Computed values

According to r2SCAN+rVV10, the reaction Y-O + HF → Y-F + H-O of one molecule with one Y-O bond in glassy Y₂Si₂O₇ (at one 2.26 Å bond picked for a low transition state and for a low product, with the attacked Y bonded to 8 O, and the leaving O to 1 Si and 2 Y at angles of 98° and 141° to the bond, in the product) (remark: a learned potential made the glass; other bonds change too; the molecule falls apart with no barrier; the attacked bond doesn't fully break) has a net Bader charge of the yttrium atom under attack of 2.34 e, a Bader charge on the leaving O atom of -1.50 e, a Bader charge q of the F from the incoming molecule of -0.79 e and a Bader charge of the transferred hydrogen of 0.67 e.
At the r2SCAN+rVV10 level, the reaction Y-O + H2O → Y-OH + H-O of one molecule with one Y-O bond in glassy Y₂O₃ (at one 3.91 Å bond picked for a low transition state, with the attacked Y bonded to 5 O, and the leaving O to 3 Y at angles of 81°, 89° and 136° to the bond, in the product) (remark: a learned potential made the glass; other bonds change too; the molecule falls apart with no barrier; the attacked bond doesn't fully break) shows a net Bader charge of the yttrium atom under attack of 2.16 e, a Bader charge on the leaving O atom of -1.44 e, a Bader charge q of the O from the incoming molecule of -1.37 e and a Bader charge of the transferred hydrogen of 0.64 e.